r2SCAN meta-GGA gives VS (space group I41md) (on the lattice of NbS) an elastic constant C13 of 26.40 GPa, an elastic constant C33 of 157.1 GPa, an elastic constant C44 of 56.30 GPa, a Poisson's ratio (Hill average) of 0.166, a longitudinal speed of sound in a polycrystal of 5.968 km/s and a transverse speed of sound in a polycrystal of 3.776 km/s.

r2SCAN meta-GGA predicts that aluminium sulphide (space group I4₁md) has an elastic constant C13 of 14.25 GPa, an elastic constant C33 of 59.75 GPa, an elastic constant C44 of 24.16 GPa, a Poisson's ratio (Hill average) of 0.236, a longitudinal speed of sound in a polycrystal of 5.565 km/s and a transverse speed of sound in a polycrystal of 3.269 km/s.

r2SCAN meta-GGA gives ordered Ba₀.₅Sr₀.₅Zn (space group R3m) an elastic constant C13 of 9.32 GPa, an elastic constant C33 of 17.84 GPa, an elastic constant C44 of 3.39 GPa, a Poisson's ratio (Hill average) of 0.330, a longitudinal speed of sound in a polycrystal of 2.498 km/s and a transverse speed of sound in a polycrystal of 1.258 km/s.

GFN1-xTB (tight binding) gives InB₄N₅ (space group I-4) an elastic constant C13 of 186.5 GPa, an elastic constant C33 of 475.9 GPa, an elastic constant C44 of 202.9 GPa, a Poisson's ratio (Hill average) of 0.244, a longitudinal speed of sound in a polycrystal of 9.888 km/s and a transverse speed of sound in a polycrystal of 5.752 km/s.

DFT (PBEsol) gives Sn₂ZnNi₉ (space group P4/mmm) an elastic constant C13 of 161.8 GPa, an elastic constant C33 of 249.7 GPa, an elastic constant C44 of 115.3 GPa, a largest spin moment on one atom of 0.420 μB, a Poisson's ratio (Hill average) of 0.315 and a longitudinal speed of sound in a polycrystal of 5.592 km/s.

DFT (PBEsol) gives Mg₃Be₃SeTe₅ (space group P3m1) an elastic constant C13 of 28.41 GPa, an elastic constant C33 of 103.3 GPa, an elastic constant C44 of 10.31 GPa, a Poisson's ratio (Hill average) of 0.335, a longitudinal speed of sound in a polycrystal of 4.046 km/s and a transverse speed of sound in a polycrystal of 2.017 km/s.

HSE06 hybrid DFT gives ScMgS₂ (space group R-3m) an elastic constant C13 of 56.95 GPa, an elastic constant C33 of 159.7 GPa, an elastic constant C44 of 66.48 GPa, a Poisson's ratio (Hill average) of 0.235, a longitudinal speed of sound in a polycrystal of 7.340 km/s and a transverse speed of sound in a polycrystal of 4.320 km/s.

r2SCAN meta-GGA gives Y₄Eu₄Ba (space group I4/mmm) an elastic constant C13 of 20.18 GPa, an elastic constant C33 of 29.66 GPa, an elastic constant C44 of 21.67 GPa, a largest spin moment on one atom of 7.197 μB, a Poisson's ratio (Hill average) of 0.272 and a longitudinal speed of sound in a polycrystal of 2.672 km/s.

DFT (PBEsol) gives Ni₅Fe₂Nb (space group I4/mmm) an elastic constant C13 of 178.8 GPa, an elastic constant C33 of 312.4 GPa, an elastic constant C44 of 136.8 GPa, a largest spin moment on one atom of 2.299 μB, a Poisson's ratio (Hill average) of 0.312 and a longitudinal speed of sound in a polycrystal of 6.131 km/s.

HSE06 hybrid DFT gives AlCu₂Mo (space group P4/mmm) an elastic constant C13 of 144.2 GPa, an elastic constant C33 of 198.8 GPa, an elastic constant C44 of 146.1 GPa, a Poisson's ratio (Hill average) of 0.286, a longitudinal speed of sound in a polycrystal of 6.035 km/s and a transverse speed of sound in a polycrystal of 3.305 km/s.

DFT (PBEsol) predicts that ScSb2O4Cl (space group P4/mmm) has an elastic constant C13 of 37.90 GPa, an elastic constant C33 of 105.5 GPa, an elastic constant C44 of 33.87 GPa, a Poisson's ratio (Hill average) of 0.263, a longitudinal speed of sound in a polycrystal of 5.372 km/s and a transverse speed of sound in a polycrystal of 3.048 km/s.

r2SCAN meta-GGA gives AlCuAg₂ (space group P4/mmm) an elastic constant C13 of 112.7 GPa, an elastic constant C33 of 128.2 GPa, an elastic constant C44 of 64.34 GPa, a Poisson's ratio (Hill average) of 0.368, a longitudinal speed of sound in a polycrystal of 4.467 km/s and a transverse speed of sound in a polycrystal of 2.040 km/s.

DFT-LDA predicts that CoInS₂ (space group R-3m) has an elastic constant C13 of 43.40 GPa, an elastic constant C33 of 126.7 GPa, an elastic constant C44 of 16.60 GPa, a Poisson's ratio (Hill average) of 0.353, a longitudinal speed of sound in a polycrystal of 4.513 km/s and a transverse speed of sound in a polycrystal of 2.149 km/s.

DFT (PBEsol) predicts that RhMn₅ (space group P4/mmm) has an elastic constant C13 of 160.6 GPa, an elastic constant C33 of 245.8 GPa, an elastic constant C44 of 126.3 GPa, a largest spin moment on one atom of 2.729 μB, a Poisson's ratio (Hill average) of 0.327 and a longitudinal speed of sound in a polycrystal of 5.686 km/s.

DFT (PBEsol) predicts that ordered Ba₀.₈Sr₀.₂O (space group I4/m) has an elastic constant C13 of 48.65 GPa, an elastic constant C33 of 139.0 GPa, an elastic constant C44 of 36.56 GPa, a Poisson's ratio (Hill average) of 0.284, a longitudinal speed of sound in a polycrystal of 4.698 km/s and a transverse speed of sound in a polycrystal of 2.580 km/s.

r2SCAN meta-GGA predicts that BiCa₂I (space group R-3m) (fixed Sr₂BiI cell) has an elastic constant C13 of 3.91 GPa, an elastic constant C33 of 24.54 GPa, an elastic constant C44 of 3.58 GPa, a Poisson's ratio (Hill average) of 0.315, a longitudinal speed of sound in a polycrystal of 2.267 km/s and a transverse speed of sound in a polycrystal of 1.178 km/s.